Al2InScN4 (P3m1) by LDA → theoretical direct gap E_g,dir 1.698 eV
SrMg2PtIn (I4mm) by r²SCAN+SOC (remark: doubtful: it includes the strain energy of another functional's geometry) → formation energy -0.58 eV per atom